formula & space group & system & method & result \\
\hline
MgZn$_3$Si$_2$O$_8$ & No. 44 & Al incorporated on the Mg sublattice, substituted fraction x = 1/4 & r2SCAN & a-axis lattice constant 5.648 Å; unit-cell parameter b 5.795 Å; lattice parameter c 8.390 Å; average of the 4 shortest interatomic distances from the doping site 1.827 Å; ΔV$_{atom}$/V$_{atom}$ 0.415 % \\
Co$_7$Ni$_2$Cu & No. 156 & Pd incorporated on the Ni sublattice (site 2 of 2), doped with 25% palladium & r2SCAN & a-axis lattice constant 2.496 Å; lattice parameter c 20.39 Å; average of the 12 shortest interatomic distances from the doping site 2.583 Å; ΔV$_{atom}$/V$_{atom}$ 2.597 % \\